Calculated properties

ZrAu3 (#59), (001) face
functional: r2SCAN+rVV10
work function: 4.64 eV

Ba2LuAlO5 (#11)
functional: DFT (r2SCAN)
density: 6.54 g/cm³
energy above competing phases: -14 meV/atom
cohesive energy: 6.27 eV/atom